Computed values

With MACE-MPA-0+D3(BJ) (machine-learned potential), we obtain for HZO (HfZrO₄) [I4₁/a, #88] a ΔE_f of -3.66 eV/atom. With MACE-MPA-0 (machine-learned potential), we obtain for Ba2MnSe4 [Fmmm] (remark: not the ground state) a ΔE_f of -1.34 eV/atom. With DFT-LDA, we obtain for BaGe₅ [P6/mmm, #191] (remark: doubtful: it includes the strain energy of another functional's geometry) a ΔE_f of -0.22 eV/atom. With BEEF-vdW, we obtain for Ge₂Pb₂TiV₃ [P3m1, #156] (remark: doubtful) a ΔE_f of 0.19 eV/atom. Calculations on Al₂AsSb [R-3m, #166] with r²SCAN+D4 (remark: doubtful: it includes the strain energy of another functional's geometry) yield a ΔE_f of -0.13 eV/atom. Calculations on Ni3AuSn3 [Cm] with r2SCAN meta-GGA (remark: doubtful: it includes the strain energy of another functional's geometry) yield a ΔE_f of -0.10 eV/atom. Calculations on Pb₂S₃SeSn₂ [R-3m, #166] with DFT (PBEsol) yield a ΔE_f of -0.50 eV/atom. Calculations on AsS₂SeTl₃ [Cm, #8] with r²SCAN+rVV10 yield a ΔE_f of -0.41 eV/atom. With HSE06 hybrid DFT, we obtain for cadmium ferrite (CdFe₂O₄) [Imma, #74] a ΔE_f of -1.48 eV/atom. Experimentally, CdFe2O4 (Fd-3m) has a formation enthalpy of -1065 kJ/mol (298 K). Calculations on AlEuIn₂Mn [P4/mmm, #123] with rMS-RPBEl (remark: doubtful) yield a ΔE_f of -0.11 eV/atom. With PET-MAD-S 1.6 (machine-learned potential), we obtain for MgHgZn3Te5 [Imm2] a ΔE_f of -0.61 eV/atom. Calculations on Ba2BiAsO6 [Fm-3m] with r2SCAN meta-GGA yield a ΔE_f of -2.17 eV/atom. Calculations on AlBiGa₂N₄ [Aem2, #39] with MACE-MPA-0 (machine-learned potential) yield a ΔE_f of -0.34 eV/atom. With HSE06 hybrid DFT, we obtain for CaMgRb₂Sb₂ [I4mm, #107] a ΔE_f of -0.78 eV/atom. With OFR2, we obtain for AsSc₄Te₃ [Cmmm, #65] (remark: doubtful: it includes the strain energy of another functional's geometry) a ΔE_f of -1.32 eV/atom. Calculations on Bi₄Se₃Te₃ [R-3m, #166] with SevenNet-0 (machine-learned potential) (remark: doubtful: it includes the strain energy of another functional's geometry) yield a ΔE_f of -0.34 eV/atom. Calculations on stannite Ag₂GeS₄Zn with DFT (PBEsol) yield a ΔE_f of -0.37 eV/atom. Experiment gives Ag2GeS4Zn (phase not stated) a formation enthalpy of -449.2 kJ/mol (298 K). With PET-OMAD-S (machine-learned potential), we obtain for rocksalt zinc telluride [Fm-3m, #225] a ΔE_f of -0.17 eV/atom. In the lab, ZnTe (zincblende, F-43m) shows a formation enthalpy of -120.5 kJ/mol, or -0.6244 eV/atom (298 K). Calculations on SnSi3Se8 [C2] with N12 yield a ΔE_f of -0.40 eV/atom. Calculations on Ce₂GeRh [P2₁/m, #11] with MACE-MPA-0 (machine-learned potential) yield a ΔE_f of -0.75 eV/atom. With DFT (PBEsol), we obtain for InSb₂Sn [Cmmm, #65] a ΔE_f of -0.02 eV/atom. Calculations on Co₉FeZn₂ [P4/mmm, #123] with PET-OMat-S (machine-learned potential) yield a ΔE_f of 0.05 eV/atom. With r2SCAN meta-GGA, we obtain for Mg2Pt5P2 [P4/mmm] a ΔE_f of -0.74 eV/atom. With DFT (PBEsol), we obtain for Cu₃LuNi₄O₁₂ [Im-3, #204] a ΔE_f of -1.10 eV/atom.